Computed values

## InAlSn2O6 (R3, no. 146)
MACE-MPA-0 (machine-learned potential) results
cell volume per atom: 13 A^3/atom

## ZrNb2CN2 (P3m1)
r²SCAN results
cell volume per atom: 11 A^3/atom

## BaSnHf2O6 (Pmm2, no. 25)
LDA results
cell volume per atom: 14 A^3/atom

## Na4ZnPAs (R3m)
MACE-MPA-0 (machine-learned potential) results
cell volume per atom: 26 A^3/atom